Computed values

At the MACE-MPA-0 (machine-learned potential) level, MgAu2 [Fd-3m] shows a heat of formation of -0.29 eV/atom.
According to HSE06@PBE, Be2C [Fm-3m] (-1.6% biaxial strain in the (001) plane) has a theoretical band gap of 1.81 eV.
According to DFT-PBEsol, rock-salt TaC [Fm-3m] (-1.6% isotropic strain within the (001) plane) has a theoretical band gap of 0.00 eV.
According to DFT-PBEsol, NaLi2F3 [Immm] has a K0 of 62 GPa.